First-principles data

| formula | symmetry | system | method | result |
|---|---|---|---|---|
| monoclinic BiTeO₄ | C2, #5 | conduction-band electrons | HSE06+SOC | Seebeck coefficient at 900 K (doping 1e+18 per cm³) -692 μV/K; Seebeck coefficient at 900 K (doping 1e+19 per cm³) -494 μV/K; Seebeck coefficient at 900 K (doping 1e+20 per cm³) -301 μV/K; Seebeck coefficient at 900 K (doping 1e+21 per cm³) -128 μV/K |
| monoclinic SiSe₂ | P2₁/c, #14 | holes in the valence band | r2SCAN+SOC | Seebeck coefficient at 600 K (doping 1e+18 per cm³) 774 μV/K; Seebeck coefficient at 600 K (doping 1e+19 per cm³) 575 μV/K; Seebeck coefficient at 600 K (doping 1e+20 per cm³) 377 μV/K; Seebeck coefficient at 600 K (doping 1e+21 per cm³) 179 μV/K |
| rhombohedral GaTe | R3m, #160 | at T = 300 K | r2SCAN+rVV10 | cubic forces at classical thermal displacements percent of harmonic 18; four phonon percent of heat carrying phonons scattering 12; tunnelling percent of conductivity 0.00 |
| orthorhombic La₂HfO₅ | Cmcm, #63 | - | r2SCAN meta-GGA | highest polar longitudinal frequency 719 cm-1 |